DFT results

Calculations on Ti2SbSe6 (space group C2/m) with rev-vdW-DF2 yield a total magnetic moment per atom of 0.0 μB per atom.